| Crystal | Case | Theory | Remark | Result |
|---|---|---|---|---|
| clean Ru(0001) | reaction Ru(dmbd)(CO)3 → C9H9O3Ru* + H* (by C-H scission; Ru(dmbd)(CO)3 = tricarbonyl(2,3-dimethylbutadiene)ruthenium) at a full inhibitor layer of aniline (bound by aniline → C6H6N* + ½ H2; 1.9 per nm²), A = 1.57 nm² per cell | r²SCAN+rVV10 | an unconfirmed saddle; other bonds change too | q_Bader of the reacting Ru atom at the transition state 0.14 e; q_Bader of the reacting C atom at the transition state -0.44 e; q_Bader of the reacting H atom at the transition state -0.03 e |
| AlN(0001) with adsorbed H | reaction H(g) + H* → H2(g) (abstraction by a radical) at a surface Al atom, θ(H) = 3/4, in-plane cell area 1.00 nm² | r²SCAN+rVV10 | not checked against measurements | net reaction energy including product desorption, from separated reactants to separated products -0.95 eV; reaction energy ΔE, separated reactants → adsorbed products (before desorption) -1.39 eV; desorption energy of the gas-phase product 0.44 eV |